Relaxed structures from a DFT study of Ta on Hf's site beside a vacancy of S in free-standing monolayer 1T-HfS2

They can include metastable forms and reference structures, such as a clean host or a free molecule. Learned potentials proposed many of the starting structures, and made any amorphous part.

A slab (Hf35S71Ta, charge -2, net moment 3 μB), relaxed in r2SCAN+rVV10:
107
Lattice="21.7999 0 0 -10.8999 18.8793 0 0 0 19" pbc="T T F"
S 1.823 1.001 7.972
S 19.978 1.001 7.971
S 0 4.226 8.014
S 5.448 1.048 8.113
S 16.353 1.047 8.109
S 12.719 1.05 8.148
S 3.606 4.167 8.074
S 7.258 4.196 8.139
S 14.542 4.196 8.135
S 18.196 4.166 8.071
S -1.82 7.341 8.123
S 1.821 7.341 8.124
S 5.441 7.333 8.145
S 16.359 7.333 8.143
S 9.088 13.661 8.139
S 12.713 13.662 8.14
S -7.274 16.784 8.1
S -3.642 16.781 8.149
S 3.641 16.781 8.147
S 7.275 16.784 8.098
S 10.901 16.874 8.066
S 9.079 1.05 8.15
S 10.899 4.197 8.155
S 9.082 7.346 8.159
S 12.717 7.347 8.158
S -3.634 10.49 8.155
S 0 10.485 8.154
S 3.634 10.489 8.155
S 7.266 10.497 8.159
S 10.9 10.504 8.155
S 14.534 10.498 8.159
S -5.455 13.645 8.156
S -1.82 13.636 8.162
S 1.82 13.636 8.161
S 5.455 13.644 8.155
S -0.001 16.782 8.156
Hf -1.729 3.03 9.431
Hf 1.728 3.029 9.433
Hf 3.549 0.015 9.521
Hf 18.252 0.015 9.518
Ta 0 0.157 9.471
Hf 5.39 3.125 9.538
Hf 16.409 3.124 9.534
Hf 0.001 6.227 9.532
Hf -9.139 15.841 9.536
Hf 9.141 15.841 9.535
Hf 7.225 0.004 9.58
Hf 10.9 0.004 9.591
Hf 14.575 0.004 9.576
Hf 9.065 3.138 9.583
Hf 12.735 3.138 9.581
Hf -3.601 6.239 9.551
Hf 3.602 6.238 9.553
Hf 7.248 6.282 9.578
Hf 10.9 6.292 9.59
Hf 14.553 6.282 9.576
Hf -5.448 9.437 9.588
Hf -1.815 9.416 9.59
Hf 1.815 9.416 9.59
Hf 5.448 9.436 9.589
Hf 9.081 9.458 9.589
Hf 12.719 9.458 9.589
Hf -7.29 12.633 9.593
Hf -3.648 12.593 9.599
Hf 0 12.585 9.596
Hf 3.648 12.593 9.598
Hf 7.29 12.634 9.592
Hf 10.9 12.645 9.573
Hf -1.831 15.745 9.597
Hf 1.831 15.745 9.596
Hf -5.491 15.762 9.597
Hf 5.493 15.763 9.594
S 3.537 2.099 10.965
S 7.228 2.103 11.009
S 10.901 2.103 11.025
S 14.573 2.103 11.005
S 18.262 2.099 10.962
S -1.777 5.13 10.95
S 1.777 5.131 10.951
S 5.421 5.22 11
S 9.073 5.242 11.023
S 12.728 5.242 11.021
S 16.38 5.219 10.996
S -3.623 8.35 11.009
S 0 8.347 11.002
S 3.624 8.351 11.01
S 7.263 8.386 11.025
S 10.9 8.397 11.027
S 14.537 8.385 11.024
S -5.459 11.538 11.025
S -1.819 11.527 11.024
S 1.819 11.527 11.024
S 5.459 11.54 11.025
S 9.093 11.56 11.024
S 12.707 11.559 11.024
S -7.304 14.726 11.012
S -3.649 14.693 11.029
S 0 14.685 11.026
S 3.649 14.694 11.027
S 7.304 14.726 11.01
S 10.9 14.746 11.01
S -1.829 17.838 11.023
S 1.83 17.839 11.022
S -9.181 17.946 10.968
S -5.497 17.856 11.003
S 5.497 17.857 11
S 9.18 17.946 10.967

A slab (Hf35S71Ta, charge -2, net moment 5 μB), relaxed in r2SCAN+rVV10:
107
Lattice="21.7999 0 0 -10.8999 18.8793 0 0 0 19" pbc="T T F"
S 1.754 0.995 8.013
S 20.048 0.995 8.016
S 0 4.188 7.981
S 3.689 4.21 8.009
S 18.111 4.21 8.008
S 10.901 16.722 7.966
S 5.45 1.048 8.097
S 16.351 1.049 8.096
S 9.082 1.05 8.136
S 12.717 1.051 8.136
S 7.269 4.192 8.137
S 14.531 4.192 8.137
S -1.835 7.348 8.079
S 1.835 7.347 8.078
S 5.457 7.335 8.127
S 16.343 7.335 8.125
S -3.643 10.491 8.124
S 0 10.491 8.112
S 3.643 10.491 8.123
S 7.274 10.486 8.14
S 10.9 10.485 8.148
S 14.526 10.486 8.139
S -5.458 13.642 8.129
S -1.82 13.641 8.123
S 1.821 13.641 8.124
S 5.458 13.642 8.128
S 9.088 13.63 8.11
S 12.712 13.63 8.11
S -7.273 16.773 8.074
S -3.642 16.778 8.129
S 0 16.779 8.138
S 3.643 16.778 8.128
S 7.274 16.774 8.074
S 10.9 4.196 8.156
S 9.087 7.338 8.155
S 12.714 7.338 8.156
Hf 1.907 3.157 9.275
Hf 19.892 3.158 9.275
Ta 10.902 18.67 9.373
Hf 0 6.274 9.474
Hf -1.817 9.447 9.538
Hf 1.816 9.447 9.538
Hf 9.121 15.79 9.532
Hf 12.68 15.789 9.532
Hf -7.348 18.868 9.489
Hf 7.348 18.869 9.489
Hf 5.465 3.111 9.553
Hf 9.086 3.129 9.583
Hf 12.714 3.13 9.583
Hf 16.335 3.111 9.552
Hf -3.642 6.318 9.55
Hf 3.641 6.317 9.551
Hf 7.266 6.29 9.585
Hf 10.9 6.294 9.602
Hf 14.535 6.289 9.585
Hf -5.467 9.467 9.57
Hf 5.467 9.467 9.57
Hf 9.085 9.455 9.591
Hf 12.716 9.455 9.591
Hf -7.29 12.634 9.573
Hf -3.641 12.6 9.572
Hf 0 12.601 9.564
Hf 3.64 12.6 9.571
Hf 7.291 12.635 9.573
Hf 10.9 12.629 9.561
Hf -1.826 15.743 9.576
Hf 1.827 15.743 9.576
Hf -5.486 15.753 9.572
Hf 5.486 15.753 9.572
Hf -3.662 18.865 9.559
Hf 0 18.869 9.578
Hf 3.662 18.866 9.558
S 3.516 2.122 10.903
S 18.283 2.122 10.903
S -1.783 5.131 10.876
S 1.782 5.13 10.875
S 7.237 2.094 11.013
S 10.9 2.095 11.026
S 14.563 2.095 11.013
S 5.422 5.227 10.993
S 9.074 5.236 11.033
S 12.726 5.236 11.034
S 16.378 5.227 10.992
S 0 8.345 10.951
S -3.617 8.371 10.993
S 3.617 8.371 10.992
S 7.259 8.393 11.021
S 10.9 8.398 11.032
S 14.54 8.393 11.021
S -5.45 11.542 11.01
S -1.815 11.526 10.999
S 1.815 11.526 10.999
S 5.45 11.543 11.009
S 9.088 11.556 11.016
S 12.712 11.556 11.016
S -7.291 14.71 11.005
S -3.651 14.693 11.007
S 0 14.686 11.006
S 3.65 14.693 11.006
S 7.291 14.711 11.005
S 10.9 14.719 11.001
S -1.832 17.832 11.021
S 1.832 17.833 11.02
S -9.167 17.901 10.957
S -5.505 17.855 10.982
S 5.504 17.855 10.982
S 9.168 17.902 10.956

A slab (Hf35S71Ta, charge -2, net moment 3 μB), relaxed in HSE06:
107
Lattice="21.8967 0 0 -10.9484 18.9631 0 0 0 19" pbc="T T F"
S 1.84 1.002 7.952
S 20.055 1.004 7.954
S -0.001 4.251 8.011
S 5.471 1.043 8.116
S 16.426 1.043 8.118
S 3.619 4.185 8.072
S 7.291 4.209 8.137
S 14.606 4.209 8.139
S 18.278 4.185 8.074
S -1.827 7.377 8.139
S 1.826 7.376 8.138
S -7.307 16.85 8.113
S 7.307 16.851 8.114
S 10.948 16.95 8.082
S 9.121 1.044 8.16
S 12.776 1.044 8.161
S 10.949 4.209 8.158
S 5.462 7.368 8.151
S 9.122 7.377 8.161
S 12.776 7.377 8.162
S 16.435 7.367 8.153
S -3.646 10.537 8.181
S 0 10.532 8.184
S 3.646 10.537 8.18
S 7.294 10.544 8.174
S 10.949 10.548 8.165
S 14.603 10.543 8.175
S -5.477 13.702 8.181
S -1.827 13.692 8.192
S 1.827 13.692 8.192
S 5.477 13.703 8.181
S 9.126 13.719 8.156
S 12.772 13.718 8.155
S -3.658 16.846 8.17
S 0 16.847 8.181
S 3.659 16.846 8.171
Hf -1.714 3.012 9.424
Hf 1.713 3.01 9.423
Hf 3.531 0.016 9.524
Hf 18.366 0.016 9.525
Ta 0 0.192 9.475
Hf 5.402 3.13 9.523
Hf 16.495 3.13 9.526
Hf 0 6.241 9.542
Hf 3.611 6.252 9.55
Hf -9.192 15.93 9.548
Hf 9.191 15.93 9.549
Hf 7.244 0.001 9.586
Hf 10.948 0 9.602
Hf 14.653 0.001 9.587
Hf 9.101 3.145 9.579
Hf 12.795 3.145 9.58
Hf -3.611 6.253 9.552
Hf 7.276 6.304 9.572
Hf 10.948 6.315 9.586
Hf 14.621 6.304 9.574
Hf -5.471 9.474 9.601
Hf -1.822 9.452 9.612
Hf 1.823 9.452 9.612
Hf 5.471 9.474 9.6
Hf 9.121 9.498 9.591
Hf 12.775 9.497 9.592
Hf -3.666 12.647 9.624
Hf 0 12.638 9.625
Hf 3.666 12.647 9.623
Hf -7.325 12.691 9.606
Hf 7.325 12.692 9.606
Hf 10.949 12.705 9.576
Hf -5.525 15.836 9.616
Hf -1.841 15.814 9.621
Hf 1.842 15.813 9.621
Hf 5.525 15.836 9.617
S -1.784 5.142 10.945
S 1.785 5.142 10.944
S 3.55 2.109 10.955
S 7.256 2.115 11
S 10.948 2.114 11.021
S 14.64 2.115 11.002
S 18.347 2.109 10.957
S 5.444 5.235 10.988
S 16.452 5.235 10.99
S 9.112 5.261 11.013
S 12.784 5.261 11.014
S -3.643 8.377 11.016
S 0 8.376 11.014
S 3.643 8.377 11.015
S 7.298 8.414 11.022
S 10.948 8.426 11.023
S 14.599 8.414 11.024
S -5.487 11.583 11.038
S -1.829 11.574 11.046
S 1.83 11.573 11.046
S 5.487 11.583 11.037
S 9.136 11.604 11.027
S 12.76 11.604 11.027
S -7.34 14.788 11.021
S -3.668 14.758 11.045
S 0 14.751 11.048
S 3.668 14.758 11.045
S 7.34 14.787 11.022
S 10.948 14.805 11.017
S -5.525 17.938 11.007
S -1.839 17.922 11.031
S 1.839 17.922 11.032
S 5.525 17.938 11.008
S -9.22 18.022 10.974
S 9.22 18.022 10.975

A slab (Hf35S71Ta, charge +2, net moment 1 μB), relaxed in HSE06:
107
Lattice="21.8967 0 0 -10.9484 18.9631 0 0 0 19" pbc="T T F"
S 3.81 4.294 7.928
S 10.955 16.678 7.939
S 18.08 4.293 7.979
S 1.665 1.018 8.14
S 5.478 1.06 8.08
S 9.125 1.061 8.143
S 16.428 1.062 8.135
S -0.019 4.136 8.06
S 7.331 4.225 8.138
S -1.86 7.376 8.091
S 1.846 7.381 8.073
S 5.511 7.385 8.129
S -3.673 10.528 8.14
S -0.003 10.538 8.103
S 3.667 10.537 8.124
S 9.136 13.649 8.137
S -5.492 13.675 8.139
S -1.829 13.693 8.125
S 1.83 13.694 8.125
S 5.489 13.694 8.129
S 12.771 13.659 8.137
S -7.327 16.818 8.093
S -3.652 16.851 8.109
S 0 16.857 8.132
S 3.657 16.856 8.127
S 7.312 16.863 8.104
S 20.228 1.033 8.203
S 12.774 1.065 8.156
S 10.952 4.224 8.178
S 14.572 4.224 8.175
S 9.14 7.373 8.185
S 12.764 7.372 8.204
S 16.382 7.384 8.159
S 7.317 10.523 8.157
S 10.956 10.514 8.186
S 14.578 10.52 8.173
Hf 2.076 3.305 9.179
Hf 19.812 3.317 9.241
Ta 10.931 18.554 9.28
Hf -7.3 18.956 9.433
Hf 0.005 6.333 9.45
Hf 3.7 6.415 9.539
Hf -1.813 9.499 9.529
Hf 1.825 9.499 9.523
Hf -5.457 15.799 9.525
Hf 9.135 15.798 9.547
Hf -3.644 18.942 9.538
Hf 7.279 18.939 9.538
Hf 16.323 3.15 9.607
Hf 5.565 3.156 9.552
Hf 9.146 3.158 9.592
Hf 12.743 3.156 9.612
Hf 7.317 6.334 9.604
Hf 10.942 6.328 9.643
Hf 14.569 6.329 9.641
Hf -3.699 6.41 9.575
Hf 5.502 9.526 9.574
Hf 9.118 9.481 9.619
Hf 12.756 9.474 9.649
Hf 16.407 9.498 9.599
Hf -3.64 12.645 9.559
Hf 0.007 12.648 9.554
Hf 3.657 12.643 9.562
Hf 10.926 12.614 9.605
Hf 14.611 12.598 9.597
Hf 7.318 12.672 9.579
Hf 12.827 15.671 9.573
Hf -1.815 15.793 9.559
Hf 1.83 15.792 9.558
Hf 5.484 15.784 9.554
Hf -0.002 18.947 9.57
Hf 3.638 18.936 9.554
S 3.548 2.147 10.822
S 1.827 5.15 10.82
S 18.34 2.163 10.884
S -1.817 5.171 10.857
S 0.003 8.371 10.936
S -5.546 17.932 10.937
S 9.222 17.94 10.903
S -9.272 17.972 10.855
S 7.274 2.085 11
S 10.937 2.084 11.032
S 14.6 2.081 11.033
S 9.107 5.249 11.044
S 5.445 5.25 10.973
S 16.447 5.26 11.012
S -3.626 8.429 11.011
S 3.628 8.419 10.986
S 7.282 8.428 11.035
S -5.462 11.597 11.027
S -1.818 11.575 10.983
S 1.821 11.572 10.98
S 5.465 11.591 11.008
S 9.116 11.598 11.042
S 12.778 11.599 11.044
S -0.001 14.744 10.991
S -7.293 14.766 11.013
S -3.664 14.759 10.984
S 3.659 14.754 10.99
S 7.302 14.763 10.997
S 10.958 14.767 10.996
S -1.849 17.904 10.99
S 1.834 17.901 10.998
S 5.515 17.92 10.989
S 12.77 5.25 11.064
S 10.937 8.426 11.072
S 14.612 8.431 11.058

A slab (Hf35S71Ta, charge +1, net moment 2 μB), relaxed in HSE06:
107
Lattice="21.8967 0 0 -10.9484 18.9631 0 0 0 19" pbc="T T F"
S 10.959 16.647 7.945
S 3.808 4.282 7.97
S 18.091 4.282 7.979
S 5.469 1.052 8.137
S 16.428 1.053 8.141
S -0.003 4.134 8.09
S -1.849 7.375 8.107
S 1.847 7.375 8.105
S 5.504 7.381 8.147
S -3.663 10.533 8.15
S 0 10.535 8.128
S 3.663 10.534 8.147
S 12.777 13.649 8.136
S 1.829 13.689 8.149
S 9.123 13.652 8.132
S -3.658 16.845 8.146
S 0 16.848 8.15
S 3.658 16.846 8.144
S -7.309 16.855 8.124
S 7.309 16.859 8.119
S 1.663 1.008 8.231
S 20.228 1.012 8.236
S 9.122 1.052 8.158
S 12.774 1.053 8.158
S 7.325 4.219 8.155
S 10.949 4.218 8.169
S 14.573 4.219 8.159
S 9.133 7.371 8.18
S 12.765 7.371 8.182
S 16.393 7.38 8.15
S 7.31 10.524 8.164
S 10.949 10.511 8.169
S 14.588 10.523 8.167
S -5.483 13.691 8.154
S -1.829 13.689 8.15
S 5.483 13.693 8.151
Hf 2.08 3.291 9.232
Hf 19.816 3.294 9.246
Ta 10.938 18.518 9.392
Hf 0 6.323 9.483
Hf -7.32 18.94 9.537
Hf 7.322 18.936 9.542
Hf 5.569 3.142 9.588
Hf 16.327 3.141 9.593
Hf 9.149 3.153 9.595
Hf 12.747 3.153 9.596
Hf 7.322 6.334 9.613
Hf 10.948 6.335 9.626
Hf 14.574 6.333 9.617
Hf 3.703 6.41 9.57
Hf 18.193 6.41 9.576
Hf -1.822 9.496 9.551
Hf 1.823 9.496 9.55
Hf 5.509 9.527 9.591
Hf 9.13 9.494 9.615
Hf 12.766 9.493 9.618
Hf 16.389 9.525 9.594
Hf -3.66 12.644 9.588
Hf 0.001 12.649 9.579
Hf 3.662 12.644 9.585
Hf 10.947 12.644 9.578
Hf 7.332 12.679 9.594
Hf 14.569 12.673 9.598
Hf -5.498 15.789 9.581
Hf -1.831 15.791 9.582
Hf 1.831 15.791 9.58
Hf 5.499 15.789 9.581
Hf 9.159 15.808 9.55
Hf 12.74 15.793 9.559
Hf -3.653 18.931 9.564
Hf 0.001 18.942 9.577
Hf 3.655 18.931 9.563
S 3.568 2.169 10.886
S 18.327 2.167 10.894
S -1.826 5.16 10.868
S 1.827 5.154 10.859
S 7.295 2.088 11.026
S 10.948 2.088 11.031
S 14.6 2.087 11.029
S 5.458 5.258 10.997
S 9.121 5.252 11.042
S 12.774 5.251 11.044
S 16.438 5.259 11.001
S -3.632 8.421 11.014
S 0.001 8.37 10.962
S 3.633 8.419 11.01
S 7.293 8.428 11.04
S 14.604 8.428 11.043
S -5.468 11.586 11.029
S -1.82 11.57 11.005
S 1.822 11.57 11.004
S 5.47 11.587 11.025
S 9.127 11.594 11.035
S 12.768 11.593 11.037
S 0.001 14.743 11.013
S 10.946 14.748 11.011
S -7.305 14.756 11.02
S -3.659 14.752 11.014
S 3.66 14.752 11.012
S 7.308 14.759 11.015
S -9.199 17.926 10.957
S -5.518 17.925 10.999
S -1.837 17.904 11.011
S 1.836 17.903 11.01
S 5.515 17.923 10.999
S 9.192 17.929 10.973
S 10.947 8.425 11.055

A slab (Hf35S71Ta, charge +1, net moment 2 μB), relaxed in HSE06:
107
Lattice="21.8967 0 0 -10.9484 18.9631 0 0 0 19" pbc="T T F"
S 18.085 4.291 7.933
S 10.915 16.653 7.911
S 0.015 4.159 8.046
S 3.822 4.3 7.974
S 16.431 1.049 8.112
S 20.244 1.027 8.144
S 5.467 1.059 8.149
S -1.85 7.388 8.077
S 1.863 7.385 8.095
S 16.383 7.385 8.14
S -3.67 10.543 8.135
S 0.002 10.546 8.113
S 12.758 13.645 8.137
S -5.492 13.702 8.149
S -1.832 13.703 8.144
S 1.829 13.7 8.145
S 3.655 16.85 8.134
S 7.322 16.824 8.111
S -7.309 16.853 8.102
S -3.664 16.853 8.149
S 1.692 1.053 8.152
S 9.124 1.06 8.18
S 12.774 1.056 8.169
S 7.327 4.225 8.189
S 10.945 4.222 8.198
S 14.565 4.222 8.155
S 5.516 7.385 8.172
S 9.132 7.368 8.224
S 12.755 7.368 8.204
S 3.675 10.533 8.154
S 7.317 10.517 8.189
S 10.94 10.506 8.199
S 14.577 10.524 8.169
S 5.491 13.681 8.159
S 9.121 13.652 8.153
S -0.001 16.856 8.156
Hf 2.086 3.305 9.216
Hf 19.827 3.291 9.17
Ta 11.025 18.531 9.258
Hf -0.003 6.33 9.449
Hf -3.699 6.41 9.545
Hf -1.827 9.504 9.53
Hf 1.812 9.502 9.537
Hf 12.738 15.823 9.537
Hf -7.41 18.93 9.539
Hf 7.385 18.951 9.477
Hf 5.563 3.121 9.6
Hf 9.147 3.142 9.623
Hf 12.752 3.146 9.606
Hf 16.34 3.135 9.556
Hf 14.583 6.328 9.621
Hf 3.699 6.405 9.584
Hf 5.492 9.504 9.614
Hf 12.778 9.485 9.631
Hf 16.391 9.531 9.584
Hf 7.295 12.617 9.61
Hf 10.967 12.625 9.608
Hf -7.327 12.691 9.591
Hf -3.668 12.658 9.576
Hf -0.011 12.659 9.57
Hf 3.644 12.654 9.578
Hf 9.104 15.704 9.591
Hf -5.514 15.812 9.591
Hf -1.843 15.807 9.588
Hf 1.82 15.804 9.588
Hf 5.479 15.812 9.558
Hf -3.692 18.935 9.573
Hf -0.009 18.945 9.593
Hf 3.671 18.94 9.56
Hf 7.321 6.319 9.659
Hf 10.952 6.324 9.663
Hf 9.139 9.475 9.663
S 18.359 2.164 10.841
S -1.822 5.148 10.816
S 1.812 5.165 10.847
S 3.538 2.174 10.885
S -0.006 8.374 10.939
S 9.283 17.937 10.871
S 7.286 2.086 11.05
S 14.628 2.089 11.02
S 16.457 5.249 10.98
S 5.444 5.255 11.018
S -3.628 8.418 10.992
S 3.622 8.428 11.019
S 14.616 8.428 11.047
S -5.47 11.591 11.019
S -1.824 11.573 10.989
S 1.816 11.575 10.995
S 5.462 11.595 11.041
S -0.001 14.745 11.012
S -7.321 14.766 11.013
S -3.665 14.753 11.011
S 3.666 14.758 11.006
S 7.302 14.76 11.028
S 10.948 14.752 11.012
S -9.21 17.923 10.972
S -5.534 17.929 10.995
S -1.839 17.906 11.019
S 1.852 17.908 11.012
S 5.554 17.935 10.963
S 10.958 2.088 11.053
S 9.125 5.246 11.08
S 12.791 5.246 11.061
S 7.283 8.43 11.074
S 10.96 8.426 11.089
S 9.121 11.596 11.058
S 12.778 11.597 11.052

A slab (Hf35S71Ta, net moment 1 μB), relaxed in HSE06:
107
Lattice="21.8967 0 0 -10.9484 18.9631 0 0 0 19" pbc="T T F"
S 10.996 16.659 7.909
S 3.805 4.279 7.993
S 18.084 4.287 8.011
S -0.011 4.152 8.106
S -1.858 7.385 8.143
S 1.846 7.385 8.136
S 1.638 1.006 8.244
S 5.463 1.041 8.181
S 9.119 1.042 8.22
S 12.771 1.044 8.222
S 16.433 1.045 8.193
S 20.231 1.027 8.249
S 7.324 4.212 8.196
S 10.947 4.208 8.218
S 14.57 4.213 8.208
S 5.502 7.381 8.181
S 9.131 7.36 8.217
S 12.764 7.362 8.225
S 16.388 7.383 8.193
S -3.668 10.542 8.201
S -0.004 10.547 8.177
S 3.661 10.544 8.192
S 7.306 10.527 8.195
S 10.948 10.5 8.195
S 14.587 10.524 8.205
S 12.773 13.643 8.169
S -5.487 13.694 8.208
S -1.832 13.697 8.215
S 1.828 13.698 8.212
S 5.482 13.702 8.203
S 9.126 13.658 8.155
S -7.311 16.841 8.167
S -3.662 16.84 8.208
S -0.002 16.844 8.221
S 3.661 16.843 8.209
S 7.3 16.85 8.155
Hf 2.069 3.275 9.24
Hf 19.811 3.292 9.269
Ta 10.874 18.475 9.381
Hf -0.004 6.324 9.508
Hf 5.556 3.119 9.613
Hf 9.143 3.14 9.64
Hf 12.751 3.137 9.644
Hf 16.336 3.109 9.627
Hf 7.316 6.326 9.65
Hf 3.699 6.405 9.6
Hf 18.186 6.409 9.618
Hf -1.825 9.502 9.595
Hf 1.824 9.503 9.591
Hf 5.511 9.534 9.625
Hf 9.127 9.496 9.64
Hf 16.38 9.527 9.64
Hf -3.667 12.656 9.648
Hf 0.003 12.661 9.641
Hf 3.671 12.661 9.642
Hf 7.342 12.706 9.628
Hf 10.934 12.654 9.601
Hf 14.563 12.679 9.644
Hf -5.531 15.802 9.64
Hf 9.208 15.848 9.58
Hf 12.703 15.766 9.612
Hf -7.4 18.929 9.573
Hf -3.682 18.926 9.619
Hf 0.007 18.936 9.644
Hf 3.7 18.927 9.621
Hf 7.429 18.91 9.601
Hf 10.947 6.329 9.666
Hf 14.575 6.323 9.663
Hf 12.759 9.496 9.654
Hf -1.84 15.801 9.657
Hf 1.846 15.804 9.655
Hf 5.54 15.811 9.65
S 3.547 2.173 10.914
S 18.345 2.176 10.933
S 1.819 5.147 10.876
S -1.823 5.162 10.895
S 5.449 5.254 11.026
S 16.439 5.256 11.04
S 0 8.369 10.997
S 3.633 8.415 11.044
S -9.243 17.919 10.971
S -5.546 17.931 11.045
S 7.279 2.092 11.075
S 10.944 2.094 11.089
S 14.608 2.09 11.085
S 12.77 5.25 11.09
S 9.115 5.25 11.084
S -3.635 8.421 11.057
S 7.291 8.426 11.072
S 10.941 8.424 11.091
S 14.599 8.427 11.085
S -5.478 11.586 11.079
S -1.823 11.568 11.058
S 1.824 11.566 11.054
S 5.48 11.586 11.066
S 9.124 11.587 11.063
S 12.763 11.587 11.071
S -0.001 14.743 11.081
S 3.668 14.749 11.075
S 10.943 14.707 11.063
S -7.324 14.754 11.086
S -3.671 14.752 11.076
S 7.335 14.76 11.068
S -1.848 17.91 11.076
S 1.841 17.909 11.077
S 5.53 17.923 11.056
S 9.189 17.914 11.073

A slab (Hf35S71Ta, net moment 3 μB), relaxed in HSE06:
107
Lattice="21.8967 0 0 -10.9484 18.9631 0 0 0 19" pbc="T T F"
S 10.943 16.628 7.923
S 3.807 4.289 7.995
S 18.088 4.284 8.004
S -0.003 4.159 8.104
S -1.851 7.382 8.139
S 1.849 7.385 8.141
S 9.116 13.644 8.141
S 12.771 13.643 8.132
S -7.309 16.858 8.117
S 7.3 16.856 8.134
S 1.656 1.036 8.208
S 5.455 1.049 8.166
S 9.123 1.049 8.191
S 12.779 1.047 8.2
S 16.439 1.046 8.183
S 20.229 1.035 8.209
S 7.321 4.218 8.187
S 10.95 4.213 8.201
S 14.577 4.214 8.194
S 5.501 7.383 8.184
S 9.129 7.364 8.212
S 12.766 7.362 8.21
S 16.395 7.378 8.181
S -3.662 10.536 8.176
S 0.002 10.542 8.166
S 3.662 10.54 8.188
S 7.304 10.522 8.193
S 10.945 10.504 8.185
S 14.588 10.52 8.182
S -5.485 13.697 8.171
S -1.826 13.695 8.181
S 1.831 13.697 8.192
S 5.482 13.7 8.191
S -3.661 16.845 8.169
S 0.004 16.847 8.187
S 3.664 16.845 8.188
Hf 2.078 3.28 9.244
Hf 19.819 3.278 9.251
Ta 10.945 18.503 9.353
Hf -0.001 6.319 9.513
Hf 5.557 3.117 9.605
Hf 9.144 3.14 9.619
Hf 12.751 3.14 9.625
Hf 16.339 3.117 9.617
Hf 7.317 6.326 9.649
Hf 14.578 6.327 9.65
Hf 3.7 6.407 9.609
Hf 18.195 6.406 9.61
Hf -1.824 9.502 9.585
Hf 1.822 9.502 9.591
Hf 5.509 9.532 9.627
Hf 9.131 9.498 9.637
Hf 12.765 9.498 9.632
Hf 16.386 9.532 9.617
Hf -3.67 12.66 9.61
Hf -0.001 12.66 9.619
Hf 3.668 12.659 9.627
Hf 7.337 12.692 9.622
Hf 10.948 12.663 9.585
Hf 14.558 12.693 9.606
Hf -5.529 15.813 9.607
Hf -1.842 15.805 9.618
Hf 1.84 15.805 9.63
Hf 5.527 15.813 9.632
Hf 9.175 15.819 9.56
Hf 12.718 15.821 9.552
Hf -7.432 18.921 9.564
Hf -3.696 18.929 9.585
Hf -0.001 18.938 9.613
Hf 3.695 18.929 9.604
Hf 7.433 18.921 9.579
Hf 10.948 6.33 9.655
S 3.549 2.169 10.912
S 18.347 2.17 10.924
S -1.823 5.154 10.888
S 1.822 5.151 10.884
S 5.455 5.251 11.026
S 16.44 5.255 11.031
S -3.637 8.425 11.044
S -0.003 8.375 10.995
S 3.633 8.42 11.049
S -5.477 11.592 11.047
S -1.828 11.577 11.034
S 1.82 11.576 11.043
S 12.767 11.596 11.047
S 10.95 14.737 11.029
S -7.319 14.759 11.031
S -3.67 14.756 11.037
S 7.321 14.757 11.049
S -9.222 17.909 11.008
S -5.537 17.927 11.014
S -1.846 17.909 11.039
S 5.536 17.929 11.035
S 9.225 17.908 11.017
S 7.286 2.087 11.054
S 10.946 2.091 11.066
S 14.607 2.09 11.067
S 9.121 5.247 11.072
S 12.774 5.249 11.074
S 7.296 8.428 11.071
S 10.949 8.427 11.077
S 14.601 8.431 11.065
S 5.475 11.589 11.062
S 9.133 11.594 11.054
S -0.005 14.749 11.051
S 3.664 14.755 11.056
S 1.838 17.91 11.05
